Calculations on carbon on the oxygen site (C_{O}) in corundum-type Ga2O3 (charge state -1, 1 unpaired electron, free-carrier scattering neglected, defect concentration 1 × 10²⁰ cm⁻³) with r2SCAN + T-matrix and Boltzmann transport (remark: this method missed its lab check on dopants that give free carriers; the defect's scattering is probably a little low; leaves out scattering by the defect's spin or reorientation; the change in the bonds probably reaches beyond the atoms calculated) yield a phonon thermal conductivity normal to the c-axis at 300 K of 15.2 W/(m K) and a κL ∥ c at 300 K of 16.0 W/(m K).
With HSE06 on r2SCAN geometries, we obtain for an O atom (bonded to 3 Ga; 2.95 Å from the defect) at interstitial H (charge -1; as H on metal; nearest metals Ga at 1.5 Å, Zn at 2.4 Å, Ga at 2.5 Å, Ga at 2.9 Å and Ga at 3.3 Å) in non-crystalline Ga-Zn oxide of metal composition Ga:Zn = 2:1 (remark: such values missed their lab check; a learned potential made the glass; usually not the lowest form at this charge) a C_Q(¹⁷O) of 4.49 MHz.